Computed values

DFT-r2SCAN gives a (1 1 1) slab of Mg₃AuGa₃ (space group C2/m) a surface formation energy of 0.80 J/m². r2SCAN+rVV10 gives a (0 0 1) slab of PdH₆C₄O₄ (space group P2₁/m) a surface formation energy of 0.09 J/m². DFT-r2SCAN predicts that a (0 0 1) slab of Ag₂HgGeTe₃S (space group Cm) has a surface formation energy of 0.23 J/m². r2SCAN+U gives a (0 1 0) slab of ZnMnSi₂O₆ (space group P2₁/c) (remark: perhaps lowered by a distortion) a surface formation energy of 1.31 J/m².